First-principles data

| Compound | Space group | Method | Remark | Pugh's ductility index (B/G) | Speed of sound (longitudinal) [km/s] | S-wave velocity VS [km/s] | vm [km/s] | Debye temperature [K] | Minimum phonon thermal conductivity [W/m·K] |
|---|---|---|---|---|---|---|---|---|---|
| VCrB4 | Immm | r²SCAN | metallic, and in good metals electrons carry most of the heat | 1.11 | 10.0 | 6.40 | 7.03 | 1052 | 3.2 |
| Ca4TaN4 | P-1 | r²SCAN | - | 2.39 | 5.73 | 2.97 | 3.32 | 388 | 1.0 |
| ordered Hf0.5Zr0.5Ni2 | F-43m, #216 | r²SCAN | metallic, and in good metals electrons carry most of the heat | 2.15 | 5.45 | 2.92 | 3.26 | 406 | 1.1 |
| MgZnPdO4 | Imma | r²SCAN | - | 2.40 | 6.61 | 3.42 | 3.83 | 516 | 1.5 |
| stibiocolumbite (NbSbO4) | - | r²SCAN | - | 1.69 | 4.77 | 2.74 | 3.04 | 380 | 1.0 |
| Mg6Ga5Al | Immm | r²SCAN | metallic, and in good metals electrons carry most of the heat | 1.87 | 4.95 | 2.77 | 3.08 | 347 | 0.84 |
| NbV4Cr5 | P4/mmm, #123 | r²SCAN | metallic, and in good metals electrons carry most of the heat | 2.31 | 5.64 | 2.95 | 3.31 | 415 | 1.1 |
| La2CuAu4Al3 | P-4m2, #115 | r²SCAN | metallic, and in good metals electrons carry most of the heat | 3.95 | 3.74 | 1.63 | 1.84 | 199 | 0.52 |
| Sc4PdGaAl2 | R-3m, #166 | r²SCAN | metallic, and in good metals electrons carry most of the heat | 2.45 | 5.54 | 2.85 | 3.19 | 357 | 0.88 |
| Rh5Sb | Cmmm | r²SCAN | metallic, and in good metals electrons carry most of the heat | 2.41 | 5.60 | 2.89 | 3.24 | 394 | 1.1 |
| CaFeB4 | Cmmm, #65 | r²SCAN | metallic, and in good metals electrons carry most of the heat | 0.99 | 10.2 | 6.66 | 7.30 | 1029 | 2.9 |
| Nb2VW8 | C2/m, #12 | r²SCAN | metallic, and in good metals electrons carry most of the heat | 2.26 | 5.24 | 2.76 | 3.09 | 365 | 0.95 |
| Ca2ZrO4 | Pbam, #55 | r²SCAN | - | 1.81 | 7.42 | 4.18 | 4.65 | 586 | 1.6 |
| LuCrB4 | Pbam, #55 | r²SCAN | metallic, and in good metals electrons carry most of the heat | 0.97 | 7.95 | 5.24 | 5.73 | 809 | 2.3 |
| RbKFe2S4 | C2, #5 | r2SCAN+rVV10 | - | 2.05 | 3.56 | 1.94 | 2.16 | 219 | 0.48 |
| ZrNi2As | P6_3/mmc, #194 | r²SCAN | metallic, and in good metals electrons carry most of the heat | 2.44 | 5.71 | 2.94 | 3.29 | 405 | 1.1 |